rev-vdW-DF2 gives Pb3TeSeBr2 in P-1, triclinic (remark: doubtful: it includes the strain energy of another functional's geometry) an energy of mixing from Pb3Te2Br2 and Pb3Se2Br2 in the C2/m structure of 8.389 meV/atom.